Computed values

[r2SCAN on HSE06 geometries] alpha-quartz SiO2 [P3221], Zr on Si's site next to interstitial Na, charge 0, spin 1/2, about C1 symmetry, nucleus: Zr with 4 O at 1.97 to 2.06 Å, part of the defect and with the most spin (remark: this charge is never the stable one): net spin on the atom (in its Voronoi cell) = 0.650 electrons